Computed values

## Sn2Se3(010) in Pnma, 8.0 Å thick layer
DFT-HSE06 results
remark: doubtful: the cells may differ in a second way, such as a distortion that only some of them made, so their differences needn't come from the stated change
theoretical energy gap: 2.45 eV

## MgAu2AgAl2(10-10) in P-3m1, 11.6 Å thick layer
DFT (LDA) results
remark: doubtful
electronic density of states near the Fermi level (within about 0.2 eV): 0.307 states/eV per atom

## Sr2MnTeO6(100) in I4/m, 8.4 Å thick layer
DFT-HSE06 results
remark: not the ground state; doubtful: the run may have ended in a false, metastable or unconverged electronic or spin state
work function Φ: 5.67 eV

## MnS2O6F2 in P-3
r2SCAN+rVV10 results
net magnetic moment μ: 0.45 μB/atom

## double perovskite La2CoPtO6, point defect V_{La}×, supercell size: 40 atoms
DFT-r2SCAN results
net μ_spin per cell: 15 μ_B
largest local magnetic moment (spin contribution): 2.822 μ_B

## Cs2IrClBr5 in I4mm, (100) surface, 11.0 Å film
r2SCAN+D3(BJ)-ATM results
remark: doubtful: it includes the strain energy of another functional's geometry
surface energy γ: 0.18 J/m^2

## VCl3 in P-31m, sheet, 2L
rVV10 results
work function Φ: 6.09 eV

## Ni2AgAl3 in P3m1, neutral Al vacancy (site 2 of 3), 24-atom cell
DFT (LDA) results
electronic density of states near the Fermi level (within about 0.4 eV): 0.562 states/eV per atom

## PtCu2(001) in I4_1/amd, 11.1 Å thick layer
DFT-PBEsol results
surface energy γ: 2.04 J/m^2

## YSc3Ni4 in R-3m
DFT-r2SCAN results
electronic density of states near the Fermi level (within about 0.4 eV): 0.643 states/eV per atom

## BaPbF6 in R-3m, point defect O_{F}, x_O = 2.08%
DFT-HSE06 results
lattice constant a: 7.662 Å
cell parameter along the c axis: 7.666 Å
mean dopant–nearest-neighbour distance: 2.106 Å
ΔV/V (per-atom volumes): 0.230 %

## Rb2CaZn2Se4(010) in C2/m, 8.2 Å thick layer
DFT-HSE06 results
theoretical direct gap Eg,dir: 2.062 eV

## MgZrO3(10-11) in R-3, 8.8 Å thick layer
HISS results
ionization potential (IP): 8.04 eV

## CuMnBiSe3 in P21/m, (001) surface, 16.5 Å film
DFT-r2SCAN results
remark: not the ground state
electron affinity χ: 4.99 eV

## InNH5OF4 in P-1, point defect V_{F}× (site 3 of 4), relative to the pure elements, supercell of 24 atoms
DFT-r2SCAN results
E_form: 5.61 eV

## Sc8As3Se4 in C2/m
r2SCAN+D3(BJ)-ATM results
electronic density of states near the Fermi level (within about 0.4 eV): 0.461 states/eV per atom